compound; symmetry; case; method; remark; result
orthorhombic LuRuB2; Pnma; r²SCAN geometry, b < a < c setting; r2SCAN+SOC + Boltzmann transport with a constant mean free path; the same calculation in r2SCAN missed its lab check; "weak-field ordinary Hall coefficient at 295 K with the magnetic field along the a axis 2.83 ×10⁻¹⁰ m³/C; ordinary low-field Hall coefficient RH for B ∥ b at 295 K (negative for electrons) 6.88 ×10⁻¹⁰ m³/C; ordinary weak-field Hall coefficient at 295 K with the field along the c axis (negative for electron-like carriers) 2.03 ×10⁻¹⁰ m³/C; low-field ordinary Hall constant at 295 K, averaged over field directions (positive if hole-like) 3.91 ×10⁻¹⁰ m³/C"
La3Se4; I-43d; r2SCAN structure; LAK + Boltzmann transport with a constant relaxation time; "the same calculation in r2SCAN missed its lab check on Hall coefficients for a constant mean free path; without dispersion, so weakly bound layers or chains may lie too far apart"; ordinary Hall coefficient R0 in the weak-field limit at 295 K (negative for electron-like carriers) -12.7 ×10⁻¹⁰ m³/C
tetragonal Hf2PdSb3; P-4m2; cell and coordinates from the r²SCAN meta-GGA; r2SCAN+SOC + Boltzmann transport with a constant relaxation time; "the same calculation in r2SCAN missed its lab check on Hall coefficients for a constant mean free path; so anisotropic that a polycrystal's value can lie far from the mean"; "weak-field ordinary Hall coefficient at 295 K with the magnetic field along the a axis 2.25 ×10⁻¹⁰ m³/C; ordinary weak-field Hall coefficient at 295 K with the field along the c axis (negative for electron-like carriers) -1.83 ×10⁻¹⁰ m³/C; low-field ordinary Hall constant at 295 K, averaged over field directions (positive if hole-like) 0.889 ×10⁻¹⁰ m³/C"
orthorhombic LuPdGa2; Cmcm; r2SCAN cell and atomic positions, with b > c > a; r2SCAN + Boltzmann transport with a constant mean free path; this method missed its lab check; "weak-field ordinary Hall coefficient at 295 K with the magnetic field along the a axis 3.23 ×10⁻¹⁰ m³/C; ordinary low-field Hall coefficient RH for B ∥ b at 295 K (negative for electrons) 5.75 ×10⁻¹⁰ m³/C; ordinary weak-field Hall coefficient at 295 K with the field along the c axis (negative for electron-like carriers) 3.29 ×10⁻¹⁰ m³/C; low-field ordinary Hall constant at 295 K, averaged over field directions (positive if hole-like) 4.09 ×10⁻¹⁰ m³/C"
tetragonal Hf2Au; I4/mmm; cell and coordinates from the r²SCAN meta-GGA; r2SCAN + Boltzmann transport with a constant mean free path; this method missed its lab check; "weak-field ordinary Hall coefficient at 295 K with the magnetic field along the a axis 7.41 ×10⁻¹⁰ m³/C; ordinary weak-field Hall coefficient at 295 K with the field along the c axis (negative for electron-like carriers) 2.74 ×10⁻¹⁰ m³/C; low-field ordinary Hall constant at 295 K, averaged over field directions (positive if hole-like) 5.86 ×10⁻¹⁰ m³/C"
cubic La4Pb3; I-43d; cell and coordinates from the r²SCAN meta-GGA; HSE06 + Boltzmann transport with a constant relaxation time; "the same calculation in r2SCAN missed its lab check on Hall coefficients for a constant mean free path; its Fermi surface is small, so slight doping could change this greatly; it has a gap, or nearly one, in some functional, so may be no metal; the mean Hall coefficient's sign depends on the scattering that is assumed"; ordinary Hall coefficient R0 in the weak-field limit at 295 K (negative for electron-like carriers) 466 ×10⁻¹⁰ m³/C
hexagonal LaPdAs; P63/mmc; cell and coordinates from the r²SCAN meta-GGA; PBEsol + Boltzmann transport with a constant relaxation time; "the same calculation in r2SCAN missed its lab check on Hall coefficients for a constant mean free path; the mean Hall coefficient's sign depends on the scattering that is assumed; so anisotropic that a polycrystal's value can lie far from the mean"; "weak-field ordinary Hall coefficient at 295 K with the magnetic field along the a axis 129 ×10⁻¹⁰ m³/C; ordinary weak-field Hall coefficient at 295 K with the field along the c axis (negative for electron-like carriers) 94.9 ×10⁻¹⁰ m³/C; low-field ordinary Hall constant at 295 K, averaged over field directions (positive if hole-like) 118 ×10⁻¹⁰ m³/C"
tetragonal Y3Au2; P4/mbm; cell and coordinates from the r²SCAN meta-GGA; r2SCAN + Boltzmann transport with a constant mean free path; "this method missed its lab check; the bands' parts of the mean Hall coefficient nearly cancel, so unequal scattering could change even its sign"; "weak-field ordinary Hall coefficient at 295 K with the magnetic field along the a axis -3.88 ×10⁻¹⁰ m³/C; ordinary weak-field Hall coefficient at 295 K with the field along the c axis (negative for electron-like carriers) 14.6 ×10⁻¹⁰ m³/C; low-field ordinary Hall constant at 295 K, averaged over field directions (positive if hole-like) 2.27 ×10⁻¹⁰ m³/C"
beta-MgPd3; Pm-3m; cell and coordinates from the r²SCAN meta-GGA; LAK + Boltzmann transport with a constant relaxation time; the same calculation in r2SCAN missed its lab check on Hall coefficients for a constant mean free path; ordinary Hall coefficient R0 in the weak-field limit at 295 K (negative for electron-like carriers) -1.70 ×10⁻¹⁰ m³/C
B19 WIr; -; r²SCAN geometry, b < a < c setting; PBEsol + Boltzmann transport with a constant relaxation time; the same calculation in r2SCAN missed its lab check on Hall coefficients for a constant mean free path; "weak-field ordinary Hall coefficient at 295 K with the magnetic field along the a axis 2.15 ×10⁻¹⁰ m³/C; ordinary low-field Hall coefficient RH for B ∥ b at 295 K (negative for electrons) 2.79 ×10⁻¹⁰ m³/C; ordinary weak-field Hall coefficient at 295 K with the field along the c axis (negative for electron-like carriers) 1.25 ×10⁻¹⁰ m³/C; low-field ordinary Hall constant at 295 K, averaged over field directions (positive if hole-like) 2.06 ×10⁻¹⁰ m³/C"
NaPd3O4; Pm-3n; r2SCAN structure; PBEsol + Boltzmann transport with a constant mean free path; the same calculation in r2SCAN missed its lab check; ordinary Hall coefficient R0 in the weak-field limit at 295 K (negative for electron-like carriers) -0.016 ×10⁻¹⁰ m³/C
rhombohedral Ca2N; R-3m; cell and coordinates from the r²SCAN meta-GGA; HSE06 + Boltzmann transport with a constant mean free path; "the same calculation in r2SCAN missed its lab check; without dispersion, so weakly bound layers or chains may lie too far apart; so anisotropic that a polycrystal's value can lie far from the mean"; "weak-field ordinary Hall coefficient at 295 K with the magnetic field along the a axis -2.34 ×10⁻¹⁰ m³/C; ordinary weak-field Hall coefficient at 295 K with the field along the c axis (negative for electron-like carriers) -4.46 ×10⁻¹⁰ m³/C; low-field ordinary Hall constant at 295 K, averaged over field directions (positive if hole-like) -3.05 ×10⁻¹⁰ m³/C"
LiNi2Si; Fm-3m; r2SCAN structure; LAK + Boltzmann transport with a constant mean free path; the same calculation in r2SCAN missed its lab check; ordinary Hall coefficient R0 in the weak-field limit at 295 K (negative for electron-like carriers) 0.116 ×10⁻¹⁰ m³/C
pyrite-type PdSb2; -; cell and coordinates from the r²SCAN meta-GGA; PBEsol + Boltzmann transport with a constant mean free path; the same calculation in r2SCAN missed its lab check; ordinary Hall coefficient R0 in the weak-field limit at 295 K (negative for electron-like carriers) 5.16 ×10⁻¹⁰ m³/C
MAX-phase Mo2GaC; -; cell and coordinates from the r²SCAN meta-GGA; r2SCAN + Boltzmann transport with a constant mean free path; "this method missed its lab check; the mean Hall coefficient's sign depends on the scattering that is assumed; the bands' parts of the mean Hall coefficient nearly cancel, so unequal scattering could change even its sign; so anisotropic that a polycrystal's value can lie far from the mean"; "weak-field ordinary Hall coefficient at 295 K with the magnetic field along the a axis -0.797 ×10⁻¹⁰ m³/C; ordinary weak-field Hall coefficient at 295 K with the field along the c axis (negative for electron-like carriers) 0.346 ×10⁻¹⁰ m³/C; low-field ordinary Hall constant at 295 K, averaged over field directions (positive if hole-like) -0.416 ×10⁻¹⁰ m³/C"
1T-Ta2CS2; P-3m1; r2SCAN structure; LAK + Boltzmann transport with a constant mean free path; "the same calculation in r2SCAN missed its lab check; without dispersion, so weakly bound layers or chains may lie too far apart; the mean Hall coefficient's sign depends on the scattering that is assumed; so anisotropic that a polycrystal's value can lie far from the mean; numerically unsure, as it hardly conducts in one direction"; "weak-field ordinary Hall coefficient at 295 K with the magnetic field along the a axis -3.18 ×10⁻¹⁰ m³/C; ordinary weak-field Hall coefficient at 295 K with the field along the c axis (negative for electron-like carriers) -1.96 ×10⁻¹⁰ m³/C; low-field ordinary Hall constant at 295 K, averaged over field directions (positive if hole-like) -2.77 ×10⁻¹⁰ m³/C"
orthorhombic NbNiGe; Pnma; r²SCAN geometry, b < a < c setting; HSE06 + Boltzmann transport with a constant relaxation time; "the same calculation in r2SCAN missed its lab check on Hall coefficients for a constant mean free path; so anisotropic that a polycrystal's value can lie far from the mean"; "weak-field ordinary Hall coefficient at 295 K with the magnetic field along the a axis -3.35 ×10⁻¹⁰ m³/C; ordinary low-field Hall coefficient RH for B ∥ b at 295 K (negative for electrons) 1.79 ×10⁻¹⁰ m³/C; ordinary weak-field Hall coefficient at 295 K with the field along the c axis (negative for electron-like carriers) -0.811 ×10⁻¹⁰ m³/C; low-field ordinary Hall constant at 295 K, averaged over field directions (positive if hole-like) -0.788 ×10⁻¹⁰ m³/C"
Sc3As2; Pnma; r2SCAN structure, axes b < a < c; r2SCAN+SOC + Boltzmann transport with a constant mean free path; "the same calculation in r2SCAN missed its lab check; the mean Hall coefficient's sign depends on the scattering that is assumed; so anisotropic that a polycrystal's value can lie far from the mean"; "weak-field ordinary Hall coefficient at 295 K with the magnetic field along the a axis -2.96 ×10⁻¹⁰ m³/C; ordinary low-field Hall coefficient RH for B ∥ b at 295 K (negative for electrons) 5.85 ×10⁻¹⁰ m³/C; ordinary weak-field Hall coefficient at 295 K with the field along the c axis (negative for electron-like carriers) -4.13 ×10⁻¹⁰ m³/C; low-field ordinary Hall constant at 295 K, averaged over field directions (positive if hole-like) -0.413 ×10⁻¹⁰ m³/C"
tetragonal Sc3MgRu2; P4/mmm; cell and coordinates from the r²SCAN meta-GGA; LAK + Boltzmann transport with a constant mean free path; the same calculation in r2SCAN missed its lab check; "weak-field ordinary Hall coefficient at 295 K with the magnetic field along the a axis 4.78 ×10⁻¹⁰ m³/C; ordinary weak-field Hall coefficient at 295 K with the field along the c axis (negative for electron-like carriers) -0.142 ×10⁻¹⁰ m³/C; low-field ordinary Hall constant at 295 K, averaged over field directions (positive if hole-like) 3.14 ×10⁻¹⁰ m³/C"
alpha-WB; -; cell and coordinates from the r²SCAN meta-GGA; HSE06 + Boltzmann transport with a constant relaxation time; the same calculation in r2SCAN missed its lab check on Hall coefficients for a constant mean free path; "weak-field ordinary Hall coefficient at 295 K with the magnetic field along the a axis -1.11 ×10⁻¹⁰ m³/C; ordinary weak-field Hall coefficient at 295 K with the field along the c axis (negative for electron-like carriers) -0.354 ×10⁻¹⁰ m³/C; low-field ordinary Hall constant at 295 K, averaged over field directions (positive if hole-like) -0.858 ×10⁻¹⁰ m³/C"
ZrTi2O; Cmmm; r2SCAN structure, axes c < a < b; r2SCAN+SOC + Boltzmann transport with a constant mean free path; "the same calculation in r2SCAN missed its lab check; the mean Hall coefficient's sign depends on the scattering that is assumed"; "weak-field ordinary Hall coefficient at 295 K with the magnetic field along the a axis 0.951 ×10⁻¹⁰ m³/C; ordinary low-field Hall coefficient RH for B ∥ b at 295 K (negative for electrons) 1.01 ×10⁻¹⁰ m³/C; ordinary weak-field Hall coefficient at 295 K with the field along the c axis (negative for electron-like carriers) -2.35 ×10⁻¹⁰ m³/C; low-field ordinary Hall constant at 295 K, averaged over field directions (positive if hole-like) -0.129 ×10⁻¹⁰ m³/C"
hexagonal Nb4AlC3; P63/mmc; cell and coordinates from the r²SCAN meta-GGA; LAK + Boltzmann transport with a constant mean free path; "the same calculation in r2SCAN missed its lab check; so anisotropic that a polycrystal's value can lie far from the mean"; "weak-field ordinary Hall coefficient at 295 K with the magnetic field along the a axis -12.0 ×10⁻¹⁰ m³/C; ordinary weak-field Hall coefficient at 295 K with the field along the c axis (negative for electron-like carriers) -3.18 ×10⁻¹⁰ m³/C; low-field ordinary Hall constant at 295 K, averaged over field directions (positive if hole-like) -9.07 ×10⁻¹⁰ m³/C"
NbRu; P4/mmm; r2SCAN structure; r2SCAN+SOC + Boltzmann transport with a constant mean free path; "the same calculation in r2SCAN missed its lab check; the lattice has imaginary phonons at 295 K in one or more functionals; the mean Hall coefficient's sign depends on the scattering that is assumed"; "weak-field ordinary Hall coefficient at 295 K with the magnetic field along the a axis -0.424 ×10⁻¹⁰ m³/C; ordinary weak-field Hall coefficient at 295 K with the field along the c axis (negative for electron-like carriers) -0.582 ×10⁻¹⁰ m³/C; low-field ordinary Hall constant at 295 K, averaged over field directions (positive if hole-like) -0.477 ×10⁻¹⁰ m³/C"
hexagonal NbSi2; -; cell and coordinates from the r²SCAN meta-GGA; LAK + Boltzmann transport with a constant mean free path; "the same calculation in r2SCAN missed its lab check; the mean Hall coefficient's sign depends on the scattering that is assumed"; "weak-field ordinary Hall coefficient at 295 K with the magnetic field along the a axis 1.07 ×10⁻¹⁰ m³/C; ordinary weak-field Hall coefficient at 295 K with the field along the c axis (negative for electron-like carriers) 5.01 ×10⁻¹⁰ m³/C; low-field ordinary Hall constant at 295 K, averaged over field directions (positive if hole-like) 2.38 ×10⁻¹⁰ m³/C"
Td-NbIrTe4; Pmn21; r2SCAN structure, axes a < b < c; r2SCAN + Boltzmann transport with a constant mean free path; "this method missed its lab check; without dispersion, so weakly bound layers or chains may lie too far apart; its Fermi surface is small, so slight doping could change this greatly; the bands' parts of the mean Hall coefficient nearly cancel, so unequal scattering could change even its sign; so anisotropic that a polycrystal's value can lie far from the mean"; "weak-field ordinary Hall coefficient at 295 K with the magnetic field along the a axis 223 ×10⁻¹⁰ m³/C; ordinary low-field Hall coefficient RH for B ∥ b at 295 K (negative for electrons) 107 ×10⁻¹⁰ m³/C; ordinary weak-field Hall coefficient at 295 K with the field along the c axis (negative for electron-like carriers) -246 ×10⁻¹⁰ m³/C; low-field ordinary Hall constant at 295 K, averaged over field directions (positive if hole-like) 28.1 ×10⁻¹⁰ m³/C"
orthorhombic TiNiAs; Pnma; r²SCAN geometry, b < a < c setting; PBEsol + Boltzmann transport with a constant relaxation time; "the same calculation in r2SCAN missed its lab check on Hall coefficients for a constant mean free path; a component's sign depends on the scattering that is assumed"; "weak-field ordinary Hall coefficient at 295 K with the magnetic field along the a axis 0.778 ×10⁻¹⁰ m³/C; ordinary low-field Hall coefficient RH for B ∥ b at 295 K (negative for electrons) -0.860 ×10⁻¹⁰ m³/C; ordinary weak-field Hall coefficient at 295 K with the field along the c axis (negative for electron-like carriers) -0.658 ×10⁻¹⁰ m³/C; low-field ordinary Hall constant at 295 K, averaged over field directions (positive if hole-like) -0.247 ×10⁻¹⁰ m³/C"
tetragonal Nb5GaSn2; I4/mcm; cell and coordinates from the r²SCAN meta-GGA; LAK + Boltzmann transport with a constant relaxation time; the same calculation in r2SCAN missed its lab check on Hall coefficients for a constant mean free path; "weak-field ordinary Hall coefficient at 295 K with the magnetic field along the a axis 3.06 ×10⁻¹⁰ m³/C; ordinary weak-field Hall coefficient at 295 K with the field along the c axis (negative for electron-like carriers) -17.3 ×10⁻¹⁰ m³/C; low-field ordinary Hall constant at 295 K, averaged over field directions (positive if hole-like) -3.74 ×10⁻¹⁰ m³/C"
D022 TaPd3; I4/mmm; r2SCAN structure; LAK + Boltzmann transport with a constant mean free path; the same calculation in r2SCAN missed its lab check; "weak-field ordinary Hall coefficient at 295 K with the magnetic field along the a axis 2.35 ×10⁻¹⁰ m³/C; ordinary weak-field Hall coefficient at 295 K with the field along the c axis (negative for electron-like carriers) 1.68 ×10⁻¹⁰ m³/C; low-field ordinary Hall constant at 295 K, averaged over field directions (positive if hole-like) 2.12 ×10⁻¹⁰ m³/C"
CaNiIn2; Cmcm; r2SCAN structure, axes a < c < b; PBEsol + Boltzmann transport with a constant mean free path; "the same calculation in r2SCAN missed its lab check; a component's sign depends on the scattering that is assumed"; "weak-field ordinary Hall coefficient at 295 K with the magnetic field along the a axis -0.666 ×10⁻¹⁰ m³/C; ordinary low-field Hall coefficient RH for B ∥ b at 295 K (negative for electrons) 3.35 ×10⁻¹⁰ m³/C; ordinary weak-field Hall coefficient at 295 K with the field along the c axis (negative for electron-like carriers) -1.17 ×10⁻¹⁰ m³/C; low-field ordinary Hall constant at 295 K, averaged over field directions (positive if hole-like) 0.503 ×10⁻¹⁰ m³/C"
hexagonal CaCdGe; P-62m; cell and coordinates from the r²SCAN meta-GGA; r2SCAN+SOC + Boltzmann transport with a constant mean free path; "the same calculation in r2SCAN missed its lab check; its Fermi surface is small, so slight doping could change this greatly; a component's sign depends on the scattering that is assumed"; "weak-field ordinary Hall coefficient at 295 K with the magnetic field along the a axis -14.4 ×10⁻¹⁰ m³/C; ordinary weak-field Hall coefficient at 295 K with the field along the c axis (negative for electron-like carriers) -185 ×10⁻¹⁰ m³/C; low-field ordinary Hall constant at 295 K, averaged over field directions (positive if hole-like) -71.1 ×10⁻¹⁰ m³/C"
tetragonal ZrIn2; I41/amd; cell and coordinates from the r²SCAN meta-GGA; LAK + Boltzmann transport with a constant relaxation time; "the same calculation in r2SCAN missed its lab check on Hall coefficients for a constant mean free path; a component's sign depends on the scattering that is assumed"; "weak-field ordinary Hall coefficient at 295 K with the magnetic field along the a axis 2.69 ×10⁻¹⁰ m³/C; ordinary weak-field Hall coefficient at 295 K with the field along the c axis (negative for electron-like carriers) -1.71 ×10⁻¹⁰ m³/C; low-field ordinary Hall constant at 295 K, averaged over field directions (positive if hole-like) 1.22 ×10⁻¹⁰ m³/C"
hexagonal CaPd2Al3; P6/mmm; cell and coordinates from the r²SCAN meta-GGA; HSE06 + Boltzmann transport with a constant relaxation time; "the same calculation in r2SCAN missed its lab check on Hall coefficients for a constant mean free path; a component's sign depends on the scattering that is assumed"; "weak-field ordinary Hall coefficient at 295 K with the magnetic field along the a axis -0.317 ×10⁻¹⁰ m³/C; ordinary weak-field Hall coefficient at 295 K with the field along the c axis (negative for electron-like carriers) -1.47 ×10⁻¹⁰ m³/C; low-field ordinary Hall constant at 295 K, averaged over field directions (positive if hole-like) -0.702 ×10⁻¹⁰ m³/C"